Simulation summary

compound & method & Zn-O bond length to the leaving ligand in the reactant [Å] & total bond order to the leaving ligand (Wiberg-Mayer analysis) & relaxed force constant of the dissociating bond [N/m] & Σq_Bader over the atoms of the leaving ligand, reactant state [e] & electronic dissociation energy to frozen fragments [kJ/mol] \\
\hline
gas-phase reaction ZnMe(OtBu) → ZnMe + OtBu & PBE0-D3(BJ) & 1.769 & 0.41 & 334 & -0.64 & 373 \\